r2SCAN+rVV10 gives a freestanding sheet of GaCrSe3 [P2_1/m, no. 11] (layer number N = 1) a formation enthalpy of -0.69 eV/atom.